Calculations on the (201) surface of BeSr2Si2O7 (P-42_1m) (against: Si) with DD-RSH-CAM, as a correction to r²SCAN (remark: about 1.1 eV less on a face of like energy) yield an ionisation energy by DD-RSH-CAM of 9.49 eV and an electron affinity by DD-RSH-CAM of 0.39 eV.